Computed values

orthorhombic Rb2Se2O5 (space group C2221) | HSE06+D3 | magnetization M: 0.00 μB/atom
YTh3 (space group Pm-3m) | DFT-r2SCAN | heat of formation: 0.06 eV/atom
tetragonal SnGa4Ba4Se12 (space group P-421c) | r²SCAN+rVV10 | density ρ: 5.20 g/cc | E_compound − E_competing phases: -6 meV atom⁻¹ | cohesive energy: 4.11 eV/atom [measured: density = 5.221 g/cm³ (tetragonal, X-ray density)]
cubic TcTl2Cl6 (space group Fm-3m) | DFT-r2SCAN | maximum local magnetic moment: 2.04 μ_B | magnetization: 0.00 T | E(lowest non-FM order) − E(FM): -11 meV per magnetic atom
tetragonal ordered ZnSe0.2S0.8 (space group I-4m2) | r²SCAN+rVV10 | average volume per atom: 20.0 Å³ per atom
orthorhombic GaZnBa3 (space group Cmcm) | G0W0@r²SCAN | G0W0 electron lifetime at 2 eV: 3.5 fs | G₀W₀ IMFP for 2 eV electrons: 0.8 nm | G₀W₀ IMFP for 5 eV electrons: 0.4 nm | inelastic lifetime τ of 2 eV holes in the G0W0 approximation: 1.3 fs | hot-hole inelastic mean free path λh at 2 eV from one-shot GW: 0.4 nm
orthorhombic CdMg2S3 (space group Fdd2) | a photodiode's simulation (drift-diffusion, with HSE06's gap and AMSET on r²SCAN's bands) | bandwidth-efficiency product: 0.00 GHz | quantum efficiency at a wavelength of 470 nm: 0.00 %
SrGa2As2 (space group P2/m) | r²SCAN+rVV10 with the gap of HSE06, with independent particles | largest principal refractive index in the long-wavelength limit: 3.40 | Wemple–DiDomenico oscillator energy: 3.1 eV
cubic PtSrGe (space group P213), (100) facet | r²SCAN+rVV10 | electron work function: 3.37 eV
tetragonal Cu13Pd3 (space group P4/mmm), (100) facet | DFT-r2SCAN | surface energy σ: 1.74 J m-2
trigonal Bi3Ag25O18 (space group P-3), gap: own, wavelength: 248, period: 100, width: 30, height: 150 | r²SCAN+rVV10, with independent particles | n_film(248 nm): 1.97 | k (film, λ = 248 nm): 1.58
orthorhombic Mg5SrSi2 (space group Immm) | DFT-r2SCAN | magnetization M: 0.00 μB/atom